DFT results

revPBE0 predicts that monoclinic Cd2Hg2ZnSe5 (space group Cm, #8) (on the lattice of Cd2Hg2ZnS5) has a calculated min. direct gap of 1.800 eV.

HSE gives rhombohedral BaRu2Cd (space group R-3m, #166) a formation energy from the elements of 0.3 eV atom⁻¹.

DFT-LDA predicts that A15 V3Pt (space group Pm-3n, #223) (+2.4% biaxial strain in the (001) plane) has a density of electronic states g(E) within roughly 0.2 eV on either side of the Fermi level of 1.422 states/eV per atom, an energy relative to the unstrained structure of 21.60 meV atom⁻¹ and a mean in-plane stress σ∥ (positive = tensile) of 10.60 GPa.

GGA-PBEsol predicts that orthorhombic Na3AsS4 (space group Pmn2_1, #31) (remark: doubtful) has a hole conductivity effective mass (directional harmonic mean) of 2.849 m_e.